DFT results

crystal, case, method, electron affinity [eV]
CuPt-type Ga2AsSb (11-20), 8.3 Å film, revPBE, 3.63